First-principles data

At the DFT (r2SCAN) level, the (102) surface of ScTaGe (Pnma) shows a surface formation energy of 1.86 J/m².
According to DFT (r2SCAN), Co3Ir (P2/c) has a computed E_gap of 0.00 eV.
According to r²SCAN+rVV10, Rb7Ce4GdS12 (#10) has a shear modulus G of 22 GPa and a tensile modulus of 56 GPa.
According to r²SCAN+rVV10, AgAlS2 (#166) has a density ρ of 4.26 g/cc, a decomposition energy (negative if stable) of 47 meV atom⁻¹ and a cohesive energy per atom of 4.12 eV per atom. Measurements on AgAlS2 (chalcopyrite, I-42d) find a density of 3.94 g/cm³.
According to DFT-PBEsol, the (1-10) surface of Ba8Ga3 (P-1) (remark: perhaps lowered by a distortion) has a surface formation energy of 0.43 J/m².
According to hybrid DFT (HSE06), CaAu2O2 (#141) has a computed E_gap of 1.80 eV.
According to RPBE, the (001) surface of Nb4Mo4PdHg3 (C2/m) (slab: large) has a RPBE-calculated hydrogen adsorption energy ΔE_H* of -0.40 eV.
At the r²SCAN+rVV10 level, Na4W11Si18 (#129) shows a density ρ of 8.17 g/cc, a decomposition energy (negative if stable) of 67 meV atom⁻¹, a cohesive energy per atom of 5.77 eV per atom and a DOS at E_F of 0.22 per eV per atom.
At the DFT (r2SCAN) level, LaInTeO6 (P-31c) shows a density ρ of 6.11 g/cc, a decomposition energy (negative if stable) of 11 meV atom⁻¹ and a cohesive energy per atom of 5.00 eV per atom.
According to RPBE, a (111) slab of ScCo3B (#221) has a RPBE-calculated nitrogen adsorption energy ΔE_N* of -1.70 eV.
At the DFT-PBEsol level, a (11-21) slab of CuSb (#194) shows a surface formation energy of 0.74 J/m².
At the hybrid DFT (HSE06) level, Ca7Cu8ZnO16 (#99) shows a maximum local magnetic moment of 0.65 μ_B and a net magnetization of 0.00 T.